ScPb2SbO6 (Fm-3m): theory against experiment

Lattice constant a. Measurements give 8.105 Å (double perovskite). Calculations give 8.185 Å with DFT-PBE and 8.091 Å with DFT-PBEsol.